Q: What does LAK on r²SCAN geometries give for an O atom (bonded to 2 Ga and 1 Zn at 1.84 to 1.95 Å) in non-crystalline Ga-Zn oxide of metal composition Ga:Zn = 1:1 (defect-free, quenched sample 6) (remark: such values missed their lab check; a learned potential made the glass)?
A: The ¹⁷O NMR quadrupolar coupling parameter C_Q is 4.10 MHz.

Q: What does PBEsol on HSE06 geometries give for the H–Zn complex (H_i–Zn_Al) in wurtzite aluminum nitride (charge -1, spin 1/2, about Cs symmetry, nucleus: N with 4 Al at 1.87 to 1.92 Å and 1 H at 2.14 Å, 2.14 Å from the atom with the most spin) (remark: this charge is never the stable one)?
A: The isotropic part of the nitrogen-14 hyperfine tensor is 10.5 MHz, the axial part b of the ¹⁴N hyperfine interaction (A∥ = a_iso + 2b) is 2.92 MHz, the e²Qq/h (¹⁴N) is 0.14 MHz and the spin-up minus spin-down electron count in the atom's Voronoi cell is 0.054 electrons.

Q: What does r²SCAN-D4/SMD//B3LYP-D4 give for Si-N bond breaking by OH⁻(aq) in SiCN modeled as a SiF3-NHCH3 cluster (3 further explicit waters, etchant at 1 mol/L, a second alternative to the lowest path found, associative path) (remark: this method missed its lab check; ωB97M-V's Si-N barriers are far below those from measured etch rates)?
A: The Gibbs free energy barrier at 25 °C (largest rise from the reactants or any preceding minimum) is 35.4 kJ mol⁻¹.

Q: What does r²SCAN+rVV10 give for an N atom (in C4H14N2OZr; bonded to 2 C and Zr; accepting an H bond from O) of the adsorbed product of the step O-Zr(NMe2)3* + H2O → O-Zr(NMe2)2(OH)* + HNMe2 (earlier: Zr(NMe2)4 binds at O-H and loses NMe2 as HNMe2) on amorphous Ta2O5 with 4.7 OH per nm² (coverage 0.79 per nm²) (remark: one small patch, and a learned potential made the glass; the surface is metastable, as it has a lower form; one NMe2 had taken a further hydrogen beforehand, which the equation doesn't show; the product may have lower forms)?
A: The nitrogen–carbon bond length is 1.46 Å, the nitrogen–zirconium bond length is 2.06 Å, the r(H···A) as hydrogen-bond acceptor from O–H is 1.96 Å and the z coordinate relative to the highest non-hydrogen atom of the slab without adsorbate is 1.4 Å.

Task: estimate the HSE06 result for the vacancy–W complex (Vac_Zn–W_In) in IGZO (P2/m, #10) (with its cations ordered, on the In site with 6 O neighbours at a mean 2.19 Å, net spin 1 μB at charge +2 and 0 μB at charge +1).
Answer: mass-weighted displacement ΔQ between charge states +2 and +1 4.40 amu^½ Å and maximum displacement of any atom between the q = +2 and q = +1 geometries 0.32 Å

Task: estimate the LDA result for a (001) superlattice of rock-salt MgO and ZnO (2 and 2 cation planes in turn, stress-free, space group P4/nmm, pseudocubic axes a ≤ b) (remark: the same calculation in r2SCAN+rVV10 missed its lab check).
Answer: ω_soft (E ∥ a) 307 cm^-1, soft phonon frequency for polarization along b 307 cm^-1, polar soft-mode frequency ωSM along c 243 cm^-1, soft-mode fraction of the ionic dielectric tensor component ε_ion,aa 0.75, b-axis soft-mode contribution normalized to the b-axis ionic dielectric constant 0.75 and Δε_soft/ε_ion along c 0.39

Task: estimate the rev-vdW-DF2 result for the surface reaction AlH(CH3)2Cl* + NiCl* ⟶ AlH(CH3)Cl* + Ni(CH3)Cl* on the Al-terminated NiAl(100) slab (remark: this method puts whole depositions too far uphill; a bond is so stretched that an adsorbate may be little more than its pieces).
Answer: ΔE_rxn (species adsorbed separately) -0.41 eV

Q: What does r²SCAN give for CuBe (Pm-3m, #221) (in shear on (112) along [-1-11], other stresses relaxed)?
A: The strain energy at 1.4% shear strain is 0.3 meV per atom, the strain energy at 3.5% shear strain is 1.7 meV per atom, the strain energy at 7% shear strain is 6.1 meV per atom, the strain energy at 10.5% shear strain is 11.8 meV per atom, the strain energy at 12.2% shear strain is 15.1 meV per atom and the strain energy at 14% shear strain is 18.5 meV per atom.

Q: What does HSE06-D3//r²SCAN+rVV10 give for HfCp(NMe2)3 adsorbed on α-cristobalite SiO2(101) with 4.9 F per nm² (coverage 0.61 per nm², intact) (remark: not checked against measurements)?
A: The adsorption energy (negative if bound) is -0.68 eV.

Task: estimate the r²SCAN molecular dynamics result for a recoiling Mo atom in molybdenum disulphide (2H polytype, bonded to 6 S, 150-atom cell at 0 K, at r2SCAN+rVV10's lattice, kicked about 3° off [10-10], 65° from pointing at a bonded neighbour, on a line that passes 1.4 Å from the Mo atom 2.8 Å ahead, one trajectory after a recoil of 51.4 eV).
Answer: excess potential energy over the defect-free crystal at t = 6.73 fs 4.66 eV, excess potential energy over the defect-free crystal at t = 9.07 fs 7.09 eV, excess potential energy over the defect-free crystal at t = 13.93 fs 10.73 eV, excess potential energy over the defect-free crystal at t = 20.56 fs 18.89 eV, excess potential energy over the defect-free crystal at t = 30.67 fs 22.31 eV and excess potential energy over the defect-free crystal at t = 46.7 fs 23.01 eV

Task: estimate the ωB97M-V//ωB97X-D3(BJ) result for the gas-phase dissociation ZnEt(SMe)⁺ → ZnEt + SMe⁺ (rearranged) (remark: not checked against measurements).
Answer: reaction energy for dissociation at 0 K 2.73 eV

Task: estimate the binary-encounter-Bethe (BEB) theory on G0W0 levels//ωB97X-D3(BJ) result for gaseous GeF2(OH)2 (name: difluorodihydroxygermane) (remark: this method missed its lab check).
Answer: maximum total electron ionization cross section σ_max 8.60 Å²